Compound; Symmetry; Case; Functional; Remark; Mean electron effective mass [electron masses]
NaMg2AlSe4; I-42m; -; r²SCAN+rVV10; -; 0.22
Cs2HOCl; P2_1/m; -; HISS; -; 0.42
Ba3MoWO9; R3c; -; DFT-PBEsol; -; 3.28
CsTlO2; C2/m; -; DFT-PBEsol; -; 0.28
CdSnAt4; P2_1/m; -; optB86b-vdW; -; 0.25
LaCuO3; Ama2; -; DFT-PBEsol; -; 2.75
HfZr3S8; P2/m; free-standing 2D crystal, 1 layer; HSE03; doubtful; 0.51
Rb4Zn2PbSn; Amm2; -; vdW-DF-cx; -; 0.46
Cs3KRb2S6; Imm2; -; TASK; -; 1.43
RbCaH3; Pm-3m; -; DFT-HSE06; -; 0.48
LuWN3; C2/c; -; DFT-r2SCAN; -; 1.40
W2Mo3S2Se8; Cm; free-standing 2D crystal, 2 layers; r²SCAN+D3(BJ)-ATM; -; 0.49
YGaSe2; R-3m; -; DFT-r2SCAN; -; 0.57
W4MoS6Te4; Cm; sheet, 1 layer; DFT (LDA); -; 0.66
BeAg2SnS4; I-42m; -; mBEEF; -; 0.22
VH4O2I2; C2/m; -; PBEsol+SOC; doubtful; 1.10
Bi4S3O3; Cc; -; BLYP+D3(BJ); -; 0.93
AlGa3Ge2O10; Cm; -; DFT-r2SCAN; -; 0.31
Cs3Au2Br; P4/mmm; -; DFT-r2SCAN; doubtful; 0.42
InRhBr6; C2; -; optB86b-vdW; -; 2.16
NbSeSI2; P-1; free-standing 2D crystal, 2 layers; optB88-vdW; -; 0.97
Ac4Cu2Ag2O4SeS3; Fmm2; -; DFT-r2SCAN; -; 0.33
ScBi2SbTe6; Pm; free-standing 2D crystal, 1 layer; DFT (LDA); doubtful; 0.17
Ga2SeS; Pm; -; DFT (LDA); -; 0.15